Relaxed structures from a DFT study of Si on Se's site in MgZn3Se4 (P-43m)

They can include metastable forms and reference structures, such as a clean host or a free molecule. Learned potentials proposed many of the starting structures, and made any amorphous part.

A periodic cell (Mg6Se23SiZn18, charge +2), relaxed in r2SCAN:
48
Lattice="-5.7376 -5.7376 5.7376 -5.7376 5.7376 5.7376 -5.7376 0 -11.4751" pbc="T T T"
Se -10.044 -1.586 -7.088
Se -7.485 1.33 -7.094
Mg -5.574 0.181 -5.923
Zn -8.796 2.844 -5.7
Zn -8.521 -2.731 -5.481
Se -6.921 -1.235 -4.365
Se -12.962 -1.521 -4.173
Se -10.083 1.443 -4.218
Si -9.529 -3.302 -3.309
Zn -8.348 0.195 -3.004
Zn -11.841 -3.281 -2.865
Zn -2.893 -0.007 -2.889
Zn -11.577 2.781 -2.828
Se -7.533 -4.163 -1.9
Se -9.719 -1.434 -1.706
Se -4.266 -1.53 -1.515
Se -7.095 1.569 -1.478
Se -10.022 4.179 -1.496
Se -13.063 1.493 -1.37
Mg -11.45 -0.044 -0.206
Mg -5.694 -0.005 -0.062
Zn -8.579 2.833 0.019
Zn -8.541 -2.738 0.061
Se -12.828 -1.609 1.275
Se -9.9 -4.206 1.397
Se -9.988 1.361 1.36
Se -7.227 4.29 1.445
Se -1.549 -1.513 1.539
Se -7.113 -1.437 1.482
Se -4.296 1.452 1.471
Zn -11.371 2.91 2.656
Zn -11.344 -2.869 2.834
Zn -5.755 2.851 2.843
Zn -5.731 -2.905 2.909
Zn -3.053 -0.12 2.893
Zn -8.556 0.023 2.856
Zn -14.016 -0.593 3.012
Se -10.015 -1.389 4.244
Se -7.306 -4.209 4.276
Se -7.193 1.468 4.284
Se -4.316 4.292 4.273
Mg -6.095 5.497 5.512
Mg -11.531 0.014 5.705
Zn -8.639 2.82 5.736
Zn -8.686 -2.806 5.792
Mg -5.777 -0.06 5.769
Se -10.07 1.45 7.185
Zn -8.651 0.024 8.623

A periodic cell (Mg6Se23SiZn18, charge +4), relaxed in r2SCAN:
48
Lattice="-5.7376 -5.7376 5.7376 -5.7376 5.7376 5.7376 -5.7376 0 -11.4751" pbc="T T T"
Se -7.14 -1.304 -9.875
Si -5.694 0.375 -8.854
Se -7.227 1.365 -7.213
Zn -8.252 -2.527 -6.112
Zn -8.744 3.073 -5.563
Mg -5.718 0.04 -5.541
Se -9.956 1.451 -4.303
Se -7.209 -1.511 -4.245
Zn -8.597 -0.007 -2.868
Zn -2.817 0.03 -2.875
Zn -11.449 2.731 -2.941
Zn -11.65 -2.687 -2.779
Se -10.176 4.601 -1.772
Se -7.103 -4.207 -1.455
Se -9.955 -1.555 -1.546
Se -15.67 -1.418 -1.482
Se -4.246 -1.413 -1.528
Se -12.871 1.442 -1.487
Se -7.203 1.519 -1.541
Mg -11.321 0.005 -0.065
Mg -5.735 0.024 -0.063
Zn -8.572 -2.877 0.008
Zn -8.224 2.623 0.309
Se -12.787 -1.493 1.394
Se -7.184 -1.437 1.397
Se -4.305 1.544 1.398
Se -9.927 -4.243 1.481
Se -9.943 1.466 1.458
Se -7.118 4.359 1.48
Zn -5.754 -2.834 2.761
Zn -3.166 0.057 2.847
Zn -11.378 2.867 2.828
Zn -11.344 -2.872 2.89
Zn -8.543 -0.037 2.854
Zn -5.697 2.917 2.862
Zn -13.787 -0.269 3.13
Se -7.189 -4.179 4.209
Se -7.139 1.487 4.223
Se -4.332 -1.481 4.27
Se -9.968 -1.422 4.26
Zn -8.771 2.701 5.457
Mg -5.854 5.7 5.502
Zn -8.611 -2.85 5.679
Mg -5.753 0.023 5.744
Mg -11.357 0.059 5.757
Se -7.224 -1.465 7.164
Se -9.91 1.552 7.218
Zn -8.561 0.035 8.553

A periodic cell (Mg6Se23SiZn18, charge +4), relaxed in r2SCAN:
48
Lattice="-5.7376 -5.7376 5.7376 -5.7376 5.7376 5.7376 -5.7376 0 -11.4751" pbc="T T T"
Se -7.197 -1.43 -9.94
Si -5.616 0.215 -8.908
Se -7.106 1.312 -7.367
Zn -8.268 -2.525 -6.103
Mg -5.702 0.024 -5.56
Zn -8.818 3.119 -5.505
Se -9.971 1.423 -4.308
Se -7.221 -1.496 -4.249
Zn -11.508 2.67 -2.959
Zn -8.598 -0.001 -2.86
Zn -2.835 0.013 -2.842
Zn -11.77 -2.466 -2.64
Se -10.17 4.459 -1.712
Se -7.167 -4.222 -1.47
Se -9.956 -1.504 -1.49
Se -15.682 -1.443 -1.497
Se -4.276 -1.415 -1.497
Se -12.92 1.419 -1.472
Se -7.225 1.521 -1.525
Zn -8.583 -2.883 0.04
Mg -11.346 0.044 -0.021
Mg -5.772 0.02 -0.043
Zn -8.278 2.648 0.3
Se -12.804 -1.505 1.4
Se -7.21 -1.441 1.432
Se -4.32 1.527 1.406
Se -9.938 -4.257 1.496
Se -9.973 1.492 1.493
Se -7.142 4.357 1.489
Zn -5.794 -2.864 2.793
Zn -3.15 -0.011 2.776
Zn -11.362 -2.886 2.898
Zn -8.575 -0.024 2.871
Zn -11.417 2.885 2.859
Zn -5.724 2.902 2.858
Zn -13.849 -0.305 3.137
Se -7.173 1.497 4.226
Se -7.2 -4.213 4.259
Se -4.336 -1.487 4.254
Se -9.989 -1.432 4.265
Zn -8.76 2.737 5.516
Mg -5.803 5.701 5.563
Zn -8.641 -2.867 5.689
Mg -5.761 0.027 5.704
Mg -11.401 0.053 5.738
Se -7.256 -1.426 7.139
Se -9.975 1.541 7.211
Zn -8.612 0.049 8.531

A periodic cell (Mg6Se23SiZn18, charge +1, atomic moments summing to 0.5 μB), relaxed in r2SCAN:
48
Lattice="-5.7376 -5.7376 5.7376 -5.7376 5.7376 5.7376 -5.7376 0 -11.4751" pbc="T T T"
Se -7.258 -1.462 -9.901
Se -10.044 -1.572 -7.074
Se -7.425 1.425 -7.087
Se -10.094 4.367 -7.084
Mg -5.632 0.089 -5.857
Zn -8.487 -2.86 -5.598
Zn -8.748 2.902 -5.64
Se -6.977 -1.417 -4.332
Se -10.056 1.421 -4.2
Si -9.854 -3.667 -3.665
Zn -12.091 -3.229 -3.176
Zn -8.452 -0.017 -2.985
Zn -2.865 0.008 -2.894
Zn -11.471 2.872 -2.813
Se -9.816 -1.84 -1.875
Se -9.92 4.338 -1.57
Se -4.219 -1.483 -1.497
Se -7.168 1.467 -1.526
Se -12.926 1.454 -1.408
Mg -11.391 -0.195 -0.214
Zn -8.563 2.884 -0.068
Zn -8.441 -2.924 -0.033
Mg -5.702 0.001 -0.04
Mg -0.181 0.036 0.074
Se -9.967 1.374 1.29
Se -9.945 -4.218 1.413
Se -12.932 -1.441 1.392
Se -7.175 -1.446 1.445
Se -4.319 1.473 1.52
Se -7.208 4.266 1.461
Zn -11.468 -2.853 2.8
Zn -8.591 0.02 2.824
Zn -11.326 2.821 2.779
Zn -5.764 -2.853 2.885
Zn -14.172 0.105 2.863
Zn -5.775 2.903 2.919
Zn -3.017 -0.065 2.957
Se -10.014 -1.464 4.194
Se -7.251 -4.227 4.288
Se -12.725 1.461 4.28
Se -7.211 1.456 4.285
Zn -8.726 -2.863 5.715
Zn -8.594 2.866 5.747
Mg -11.383 -0.061 5.785
Mg -5.788 -0.036 5.788
Se -7.424 -1.396 7.206
Se -10.023 1.514 7.237
Zn -8.701 0.077 8.698

A periodic cell (Mg12Se47SiZn36, charge -2), relaxed in r2SCAN:
96
Lattice="5.7376 11.4751 5.7376 5.7376 5.7376 -11.4751 -5.7376 11.4751 -5.7376" pbc="T T T"
Zn 2.728 17.331 -14.476
Zn 0.001 14.368 -14.34
Se 1.486 15.715 -12.94
Zn 2.899 8.621 -11.472
Zn 2.853 14.323 -11.492
Mg 0 17.216 -11.54
Zn 2.877 20.099 -11.531
Se 4.237 10.021 -9.986
Se 1.462 12.934 -10.022
Se 4.266 15.728 -10.019
Se -1.465 15.755 -10.039
Se 1.471 18.687 -10.043
Se 4.261 21.49 -10.011
Zn 5.845 8.48 -8.735
Zn 2.898 5.744 -8.595
Zn -2.857 11.482 -8.58
Zn 2.846 11.463 -8.621
Zn -0.009 14.335 -8.643
Zn 5.732 14.321 -8.622
Zn 2.856 17.209 -8.639
Zn 5.73 20.088 -8.623
Zn 2.858 22.949 -8.615
Se 4.231 7.232 -7.191
Se 1.435 10.016 -7.202
Se 7.187 10.033 -7.187
Se 4.25 12.942 -7.21
Se -1.451 12.969 -7.246
Se 1.466 15.742 -7.231
Se 7.195 15.727 -7.219
Se 4.27 18.667 -7.229
Se 1.456 21.472 -7.218
Se 7.199 21.474 -7.221
Se 4.254 24.411 -7.213
Mg -0.005 17.204 -5.759
Zn 2.876 20.074 -5.757
Mg 5.733 22.944 -5.751
Zn -2.864 8.631 -5.737
Zn 2.833 8.597 -5.747
Mg -0.067 11.478 -5.736
Mg 5.717 11.466 -5.743
Zn 2.838 14.332 -5.743
Zn 8.589 14.321 -5.731
Mg 5.741 17.205 -5.746
Zn -2.994 14.216 -5.632
Se 1.453 7.198 -4.278
Se -1.467 9.979 -4.251
Se 4.245 10.005 -4.272
Si -4.331 12.899 -4.334
Se 1.433 12.949 -4.267
Se 7.168 12.931 -4.261
Se 4.258 15.735 -4.283
Se 9.965 15.707 -4.276
Se -1.448 15.769 -4.29
Se 1.478 18.668 -4.309
Se 7.21 18.672 -4.283
Se 4.266 21.472 -4.286
Zn 2.852 5.728 -2.891
Zn -0.018 8.587 -2.887
Zn 5.731 8.594 -2.899
Zn 2.836 11.471 -2.882
Zn 5.719 14.336 -2.863
Zn -0.056 14.36 -2.86
Zn -2.861 17.161 -2.862
Zn 2.86 17.211 -2.88
Zn 0.008 20.058 -2.887
Zn 5.742 20.072 -2.882
Zn 0.006 2.884 -2.84
Se 1.49 4.284 -1.5
Se -1.465 7.178 -1.466
Se 4.265 7.205 -1.487
Se 1.456 9.991 -1.473
Se -1.455 12.939 -1.454
Se 4.248 12.929 -1.469
Se 7.191 15.735 -1.474
Se 1.465 15.752 -1.477
Se -1.477 18.683 -1.478
Se 4.263 18.674 -1.485
Se 1.464 21.445 -1.512
Mg -0.002 5.677 -0.002
Zn 2.853 8.584 -0.006
Mg -0.015 11.471 -0.015
Mg 5.73 11.467 0.002
Zn 8.595 14.335 0.003
Zn 2.853 14.35 -0.009
Mg -0.008 17.219 -0.009
Mg 5.725 17.207 -0.007
Se 1.449 12.944 1.447
Se 1.464 7.174 1.464
Se 4.257 9.989 1.456
Se 7.194 12.935 1.471
Se 4.257 15.737 1.459
Se 1.459 18.684 1.458
Zn 2.85 11.481 2.848
Zn 2.859 17.215 2.856
Se 4.233 12.934 4.231
Mg 5.731 11.461 5.728

A periodic cell (Mg12Se47SiZn36, atomic moments summing to 0.9 μB), relaxed in r2SCAN:
96
Lattice="5.7376 11.4751 5.7376 5.7376 5.7376 -11.4751 -5.7376 11.4751 -5.7376" pbc="T T T"
Si 1.534 18.719 -15.632
Se 1.497 15.73 -12.977
Zn 2.873 14.34 -11.503
Mg 0.015 17.199 -11.521
Zn 2.86 20.058 -11.504
Se 4.199 10.046 -10.033
Se 1.453 12.946 -10.029
Se 7.207 12.922 -10.001
Se -1.457 15.728 -10.028
Se 4.264 15.723 -10.008
Se 1.465 18.658 -10.021
Se 4.256 21.456 -10.024
Zn 5.678 8.587 -8.761
Zn 8.579 11.446 -8.582
Zn 2.83 11.49 -8.608
Zn 0.004 14.34 -8.628
Zn 5.729 14.323 -8.61
Zn 2.858 17.191 -8.615
Zn 0.006 20.053 -8.612
Zn 5.727 20.061 -8.622
Zn 2.865 22.928 -8.62
Zn 5.75 25.805 -8.608
Se 4.267 7.199 -7.237
Se 1.475 9.982 -7.215
Se 7.167 9.965 -7.233
Se -1.459 12.915 -7.217
Se 4.26 12.926 -7.208
Se 1.461 15.723 -7.205
Se 7.208 15.722 -7.214
Se 4.265 18.657 -7.218
Se 10.001 18.674 -7.21
Se 1.47 21.459 -7.213
Se 7.193 21.467 -7.229
Se 4.267 24.4 -7.222
Zn -2.829 14.352 -5.783
Mg 11.445 17.178 -5.76
Zn 8.586 20.076 -5.751
Zn 2.876 25.801 -5.753
Zn 2.879 8.586 -5.747
Mg 0.015 11.447 -5.739
Mg 5.729 11.447 -5.745
Zn 2.865 14.325 -5.739
Zn 8.601 14.319 -5.74
Mg -0.003 17.184 -5.725
Mg 5.732 17.186 -5.748
Zn 2.875 20.059 -5.748
Mg 5.732 22.933 -5.749
Se 1.494 7.162 -4.278
Se -1.399 9.926 -4.287
Se 4.268 9.981 -4.266
Se 1.469 12.924 -4.266
Se 7.195 12.923 -4.276
Se 4.266 15.722 -4.273
Se 10.002 15.723 -4.267
Se 1.472 18.663 -4.269
Se 7.201 18.66 -4.288
Se 4.267 21.461 -4.273
Se -1.476 15.715 -4.247
Zn -2.824 11.44 -3
Zn 2.892 5.708 -2.879
Zn 0.039 8.546 -2.864
Zn 2.863 11.446 -2.866
Zn 5.729 14.323 -2.869
Zn 2.867 17.187 -2.872
Zn 8.598 17.202 -2.876
Zn 0.003 20.058 -2.868
Zn 5.746 20.062 -2.879
Zn 2.868 22.928 -2.878
Zn 0.002 14.304 -2.844
Se 1.469 4.249 -1.48
Se -1.46 7.181 -1.473
Se 4.275 7.177 -1.464
Se 1.476 9.974 -1.462
Se -1.462 12.908 -1.468
Se 4.269 12.917 -1.47
Se 1.472 15.725 -1.467
Se 7.206 15.722 -1.48
Se -1.471 18.659 -1.471
Se 4.277 18.655 -1.486
Se 1.48 21.461 -1.464
Mg 0.002 5.72 0.002
Zn 2.877 8.574 0.004
Mg 0.003 11.45 -0.002
Mg 5.743 11.452 -0.002
Zn 2.872 14.32 -0.005
Mg -0.002 17.191 -0.001
Mg 5.742 17.189 -0.005
Zn 2.889 20.048 -0.003
Se 4.273 9.984 1.47
Se 1.47 12.924 1.465
Se 7.214 12.927 1.462
Se 4.271 15.723 1.463
Se 1.474 18.662 1.458
Zn 2.868 11.457 2.863
Zn 5.738 14.319 2.858
Zn 2.874 17.196 2.86

A periodic cell (Mg12Se47SiZn36, charge +2), relaxed in r2SCAN:
96
Lattice="5.7376 11.4751 5.7376 5.7376 5.7376 -11.4751 -5.7376 11.4751 -5.7376" pbc="T T T"
Si 0.851 17.651 -14.63
Zn 2.879 11.476 -14.295
Zn 0.099 14.296 -14.2
Se 4.217 12.947 -12.834
Se 1.357 15.913 -12.81
Mg 0.014 11.49 -11.479
Zn -2.869 14.338 -11.451
Mg 5.704 17.252 -11.494
Zn 2.86 20.048 -11.485
Zn 2.866 8.627 -11.393
Mg 5.749 22.934 -11.414
Mg 5.67 11.444 -11.344
Zn 2.927 14.369 -11.336
Mg -0.154 17.273 -11.252
Se 1.484 12.934 -9.977
Se 7.192 12.945 -9.975
Se 4.278 15.814 -9.952
Se 1.473 18.702 -9.95
Se 7.194 18.694 -10.013
Se 4.283 21.428 -10.006
Se 7.216 24.438 -9.956
Se 4.348 9.847 -9.874
Se -1.522 15.674 -9.884
Zn -0.01 8.619 -8.572
Zn 2.921 11.414 -8.594
Zn 8.536 11.423 -8.613
Zn 0.044 14.316 -8.559
Zn 5.71 14.344 -8.599
Zn 5.764 20.075 -8.564
Zn 2.907 22.897 -8.615
Zn 2.853 17.245 -8.536
Zn 0.005 20.091 -8.549
Zn 2.798 5.925 -8.397
Zn 5.658 8.335 -8.308
Se 1.446 10.035 -7.194
Se 7.176 9.952 -7.187
Se -1.474 12.892 -7.178
Se 4.285 12.92 -7.198
Se 1.472 15.732 -7.169
Se 7.205 15.784 -7.215
Se 4.301 18.682 -7.168
Se 9.975 18.731 -7.224
Se 1.495 21.494 -7.182
Se 7.231 21.476 -7.168
Se 4.261 24.421 -7.21
Se 4.016 7.286 -6.826
Zn 8.31 14.007 -6.085
Zn -2.573 14.671 -6.057
Mg 0.026 5.716 -5.725
Mg 5.708 11.423 -5.702
Mg 0.052 11.494 -5.707
Zn 2.882 14.317 -5.738
Mg 0.018 17.212 -5.704
Mg 5.738 17.208 -5.679
Zn 2.905 20.092 -5.726
Zn 2.664 8.747 -5.49
Se -1.279 9.833 -4.327
Se 7.223 12.927 -4.256
Se 4.269 15.713 -4.265
Se 1.515 18.661 -4.274
Se 4.298 21.494 -4.268
Se 4.247 10.045 -4.155
Se 1.49 12.951 -4.235
Se -1.474 15.721 -4.235
Se 7.2 18.69 -4.227
Se 1.39 7.166 -4.138
Se 10.481 16.272 -3.899
Zn -2.623 11.429 -3.259
Zn 5.718 14.343 -2.859
Zn 2.881 17.177 -2.862
Zn 0.042 20.05 -2.925
Zn 2.883 22.951 -2.926
Zn 2.85 5.754 -2.802
Zn 2.864 11.511 -2.784
Zn 0.033 14.314 -2.826
Zn 0.041 8.544 -2.681
Se -1.53 12.898 -1.566
Se 7.226 15.713 -1.472
Se -1.424 18.618 -1.508
Se 4.293 18.634 -1.476
Se 1.574 21.394 -1.518
Se 1.381 4.285 -1.427
Se 4.273 7.199 -1.42
Se 1.484 10.016 -1.388
Se 4.282 12.975 -1.419
Se 1.461 15.756 -1.447
Zn 2.882 8.599 0.047
Mg 5.744 11.47 0.005
Zn 2.872 14.375 0.03
Zn 2.924 19.997 0.011
Se 4.292 10 1.495
Se 7.197 12.94 1.477
Se 4.265 15.774 1.492
Zn 2.873 11.497 2.816
Zn 5.727 14.347 2.835
Mg 5.618 11.276 5.356

A periodic cell (Mg12Se47SiZn36, charge +4), relaxed in r2SCAN:
96
Lattice="5.7376 11.4751 5.7376 5.7376 5.7376 -11.4751 -5.7376 11.4751 -5.7376" pbc="T T T"
Si 0.132 17.348 -14.673
Se 1.29 15.876 -13.174
Se 4.233 12.93 -12.97
Zn 2.83 20.038 -11.422
Mg -0.001 17.194 -11.317
Zn 3.163 14.047 -11.158
Se 4.189 10.074 -10.08
Se 1.419 12.927 -9.984
Se 7.181 12.971 -10.018
Se -1.501 15.71 -9.98
Se 4.275 15.793 -9.994
Se 1.462 18.673 -9.958
Se 7.213 18.693 -9.996
Se 4.251 21.447 -10.025
Zn 5.655 25.522 -8.672
Zn 2.855 11.528 -8.559
Zn 0.013 14.372 -8.574
Zn 5.747 14.374 -8.602
Zn 5.719 20.058 -8.616
Zn 2.868 22.881 -8.61
Zn 8.568 22.875 -8.61
Zn 2.853 17.212 -8.537
Zn 0.008 20.058 -8.526
Zn 5.421 9.072 -8.352
Se 4.426 7.024 -7.433
Se 1.472 9.984 -7.215
Se 7.24 10.022 -7.203
Se -1.479 12.898 -7.244
Se 4.291 12.955 -7.209
Se 1.46 15.733 -7.172
Se 7.198 15.787 -7.219
Se 4.259 18.687 -7.203
Se 9.993 18.711 -7.209
Se 1.469 21.471 -7.188
Se 7.173 21.462 -7.212
Se 4.226 24.36 -7.168
Zn -2.548 14.668 -6.088
Zn 8.39 14.132 -5.97
Zn 8.546 20.056 -5.775
Mg 0.009 11.495 -5.75
Mg 5.749 11.509 -5.711
Zn 2.872 14.328 -5.73
Mg 0.02 17.227 -5.691
Mg 5.679 17.201 -5.736
Zn 2.858 20.064 -5.726
Mg 5.722 22.896 -5.728
Zn 2.566 8.929 -5.37
Se -1.413 9.904 -4.34
Se 1.488 12.902 -4.279
Se 4.251 15.726 -4.264
Se 7.145 18.707 -4.289
Se 4.255 21.466 -4.252
Se 1.453 7.159 -4.248
Se 4.315 10.023 -4.218
Se 7.229 12.952 -4.234
Se -1.484 15.713 -4.246
Se 9.993 15.737 -4.184
Se 1.473 18.688 -4.238
Zn 0.062 14.304 -2.907
Zn 5.688 14.337 -2.87
Zn 8.313 17.143 -2.914
Zn 2.849 17.184 -2.872
Zn -0.01 20.09 -2.896
Zn 2.822 22.923 -2.924
Zn 2.903 5.76 -2.844
Zn 0.044 8.576 -2.817
Zn 2.881 11.499 -2.821
Zn 5.669 20.063 -2.842
Zn -2.402 11.14 -2.612
Se 1.427 4.279 -1.507
Se 1.469 10.006 -1.466
Se -1.465 12.965 -1.466
Se 1.456 15.711 -1.487
Se 4.244 18.65 -1.466
Se -1.457 18.651 -1.501
Se 1.476 21.469 -1.462
Se 4.262 7.192 -1.427
Se 4.269 12.946 -1.449
Se 7.155 15.697 -1.42
Mg 0.023 5.766 -0.016
Zn 2.869 8.621 0.007
Mg 0.049 11.495 0.011
Mg 5.725 11.458 -0.006
Zn 2.855 14.336 -0.009
Zn 8.585 14.316 0.022
Mg -0.029 17.138 -0.032
Mg 5.687 17.199 0.006
Zn 2.823 20.014 -0.035
Se 1.464 18.603 1.428
Se 4.262 10.005 1.473
Se 7.18 12.931 1.464
Se 4.246 15.733 1.472
Zn 2.851 5.783 2.804
Zn 2.88 11.482 2.83
Zn 5.714 14.325 2.816
Mg 5.647 11.399 5.583

A periodic cell (Mg12Se47SiZn36, charge -1, atomic moments summing to 0.4 μB), relaxed in r2SCAN:
96
Lattice="5.7376 11.4751 5.7376 5.7376 5.7376 -11.4751 -5.7376 11.4751 -5.7376" pbc="T T T"
Se 1.472 15.689 -12.934
Zn 2.863 14.313 -11.486
Mg -0.007 17.206 -11.538
Zn 2.855 20.07 -11.539
Mg 5.746 5.774 -11.447
Se 4.2 10.026 -10.011
Se 1.456 12.935 -10.026
Se -1.471 15.745 -10.049
Se 4.263 15.724 -10.018
Se 1.455 18.672 -10.04
Se 4.246 21.469 -10.032
Zn 5.687 8.472 -8.747
Zn 2.832 11.474 -8.61
Zn -0.006 14.344 -8.647
Zn 5.731 14.322 -8.62
Zn 2.858 17.207 -8.637
Zn 5.719 20.078 -8.629
Zn 2.858 22.942 -8.63
Zn 5.732 25.817 -8.604
Se -1.448 12.947 -7.272
Se 4.2 7.204 -7.195
Se 1.43 10.007 -7.212
Se 7.164 9.978 -7.244
Se 4.25 12.939 -7.212
Se 1.46 15.744 -7.234
Se 7.2 15.731 -7.219
Se 4.257 18.673 -7.224
Se 1.454 21.477 -7.227
Se 7.178 21.477 -7.232
Se 4.244 24.407 -7.221
Mg 5.738 11.449 -5.771
Zn -2.979 14.227 -5.769
Zn 2.843 14.339 -5.751
Mg 5.724 17.201 -5.756
Zn 2.853 20.074 -5.758
Zn 8.588 20.092 -5.751
Mg 5.721 22.946 -5.752
Zn 2.83 8.603 -5.749
Mg -0.056 11.469 -5.746
Zn 8.607 14.337 -5.743
Mg -0.017 17.199 -5.746
Se 1.452 7.195 -4.284
Se -1.454 9.951 -4.269
Se 4.246 10.005 -4.287
Se 1.444 12.934 -4.286
Se 7.187 12.937 -4.288
Se -1.481 15.728 -4.313
Se 4.249 15.74 -4.284
Se 9.997 15.744 -4.271
Se 1.454 18.681 -4.284
Se 7.187 18.671 -4.293
Se 4.251 21.467 -4.294
Si -4.188 13.017 -4.201
Zn -2.974 11.46 -2.98
Zn -0.005 2.882 -2.875
Zn 2.868 5.737 -2.907
Zn -0.008 8.575 -2.877
Zn 5.729 8.602 -2.902
Zn 2.845 11.466 -2.883
Zn -0.051 14.333 -2.884
Zn 5.717 14.334 -2.887
Zn -2.875 17.156 -2.883
Zn 2.847 17.205 -2.878
Zn 8.587 17.205 -2.872
Zn -0.004 20.083 -2.866
Zn 5.723 20.073 -2.887
Zn 2.869 22.951 -2.876
Se 1.476 4.291 -1.532
Se -1.47 7.169 -1.473
Se 4.268 7.205 -1.493
Se 1.461 9.986 -1.478
Se -1.475 12.908 -1.483
Se 4.252 12.934 -1.481
Se 1.449 15.732 -1.488
Se 7.176 15.726 -1.484
Se -1.487 18.671 -1.489
Se 4.251 18.67 -1.489
Se 1.461 21.494 -1.469
Mg -0.007 5.681 -0.011
Zn 2.858 8.585 -0.009
Mg -0.014 11.469 -0.019
Mg 5.721 11.464 -0.012
Zn 2.848 14.339 -0.016
Zn 8.585 14.335 -0.009
Mg -0.018 17.202 -0.018
Mg 5.719 17.207 -0.013
Zn 2.867 20.085 -0.006
Se 4.245 15.737 1.448
Se 1.448 18.675 1.447
Se 1.457 7.18 1.453
Se 4.256 9.995 1.462
Se 1.459 12.932 1.46
Se 7.183 12.933 1.456
Zn 2.848 17.211 2.849
Zn 2.866 11.474 2.867
Se 4.262 12.948 4.262

A periodic cell (Mg12Se47SiZn36, charge +1, atomic moments summing to 0.5 μB), relaxed in r2SCAN:
96
Lattice="5.7376 11.4751 5.7376 5.7376 5.7376 -11.4751 -5.7376 11.4751 -5.7376" pbc="T T T"
Si 1.616 19.257 -15.136
Se 1.597 21.06 -13.352
Se 1.443 15.804 -12.986
Se 4.214 12.946 -12.928
Se 4.254 24.391 -12.935
Mg 5.693 11.477 -11.464
Zn 2.823 14.384 -11.489
Mg -0.059 17.212 -11.498
Zn 2.962 19.968 -11.502
Mg 5.617 5.823 -11.368
Se 4.037 10.11 -10.079
Se 1.465 18.659 -10.055
Se 4.227 21.475 -10.06
Se 1.372 13.01 -10.024
Se 4.27 15.728 -10.016
Se -1.534 15.752 -10.013
Se 7.237 18.682 -9.971
Se 7.178 24.428 -10.011
Zn 5.1 8.282 -8.98
Zn 5.671 20.06 -8.653
Zn 2.833 22.949 -8.651
Zn -2.924 11.502 -8.567
Zn 2.727 11.551 -8.586
Zn 5.734 14.324 -8.622
Zn -0.077 14.377 -8.587
Zn 2.863 17.203 -8.629
Zn 8.625 17.218 -8.564
Zn 0.014 20.055 -8.628
Zn 8.567 22.956 -8.609
Zn 5.719 25.819 -8.612
Se 7.091 21.509 -7.263
Se 4.045 7.122 -7.166
Se 1.401 10.021 -7.19
Se 4.28 12.893 -7.236
Se 1.487 15.717 -7.229
Se 7.19 15.737 -7.215
Se 4.223 18.692 -7.217
Se 9.977 18.742 -7.157
Se 1.456 21.479 -7.227
Se 4.213 24.432 -7.241
Se -1.527 12.972 -7.147
Mg 5.754 11.265 -5.951
Zn 2.885 14.319 -5.751
Zn 8.573 14.326 -5.756
Mg 5.687 17.202 -5.774
Mg 0.117 17.274 -5.774
Zn 8.445 20.12 -5.795
Zn -2.891 8.639 -5.705
Zn 2.755 8.608 -5.693
Mg -0.037 11.492 -5.703
Zn 2.862 20.124 -5.726
Mg 5.67 22.977 -5.745
Zn -2.777 14.442 -5.642
Se 7.148 12.825 -4.41
Se 4.295 9.953 -4.333
Se 1.505 12.916 -4.277
Se 4.249 15.736 -4.281
Se -1.281 15.779 -4.265
Se 7.119 18.681 -4.291
Se 1.395 7.177 -4.232
Se -1.513 10.051 -4.222
Se 9.941 15.743 -4.243
Se 1.492 18.739 -4.212
Se 4.226 21.525 -4.234
Zn 5.682 14.235 -2.963
Zn -2.772 17.197 -2.958
Zn 2.904 11.43 -2.899
Zn 8.426 17.136 -2.881
Zn 5.692 20.095 -2.866
Zn -0.003 2.893 -2.839
Zn 2.837 5.738 -2.847
Zn -0.054 8.603 -2.843
Zn -2.796 11.594 -2.805
Zn 0.111 14.324 -2.834
Zn 2.894 17.233 -2.85
Zn -0.012 20.116 -2.809
Se 4.289 7.184 -1.476
Se 1.512 9.948 -1.495
Se 4.257 12.897 -1.479
Se 7.09 15.65 -1.503
Se 1.468 4.254 -1.395
Se -1.272 12.895 -1.396
Se 1.525 15.751 -1.443
Se 4.25 18.715 -1.435
Se 1.413 21.578 -1.347
Zn 2.89 8.569 0.004
Mg 5.733 11.453 0.008
Zn 2.895 14.319 0.014
Zn 8.559 14.339 -0.012
Mg 0.008 17.191 -0.007
Mg 5.702 17.186 -0.01
Mg 0.128 11.382 0.064
Se 1.474 7.168 1.47
Se 4.26 9.999 1.494
Se 7.171 12.954 1.486
Se 4.256 15.744 1.501
